Simulation summary

With r²SCAN, we obtain for CoB (210) (Pnma, #62) a r2SCAN molecular adsorption energy of H2O of -0.58 eV.